1. ThTi2O6 (space group C2/c), holes: r2SCAN+SOC absolute Seebeck coefficient S(T = 300 K) at doping level N = 1e+18 cm⁻³ 746 μV/K, absolute Seebeck coefficient S(T = 300 K) at doping level N = 1e+19 cm⁻³ 547 μV/K, absolute Seebeck coefficient S(T = 300 K) at doping level N = 1e+20 cm⁻³ 350 μV/K, absolute Seebeck coefficient S(T = 300 K) at doping level N = 1e+21 cm⁻³ 162 μV/K